Simulation summary

With rVV10, we obtain for HfPtSSe3 (space group P3m1, no. 156) (+1.5% biaxial strain in the (0001) plane) a strain-induced change in total energy of 4.750 meV atom⁻¹ and a mean in-plane normal stress in the tension-positive convention of 2.114 GPa.
With r²SCAN, we obtain for MgAs2 (space group I4122, no. 98) (at 1 GPa) (remark: without LO-TO splitting) a top zone-centre optical mode of 302 cm⁻¹.